Formula	Theory	Remark	Result
interstitial H in a non-crystalline In-Ga-Sn mixed oxide (In:Ga:Sn = 1:1:1 by moles of metal)	HISS	a learned potential made the glass; not checked against measurements; leaves out levels buried in the valence band; some of its traps are shallow in r2SCAN, and may ionise in a larger cell	site standard deviation of the occupied KS defect level for hydroxyl plus two trapped electrons at charge -1 0.54 eV
single H trapped at an O vacancy in amorphous Sn–Zn–O with an Sn:Zn cation ratio of 1:1	HISS	a learned potential made the glass; not checked against measurements; leaves out levels buried in the valence band; some of its traps are shallow in r2SCAN, and may ionise in a larger cell	site-to-site standard deviation of the filled Kohn-Sham defect level, q = -1 0.53 eV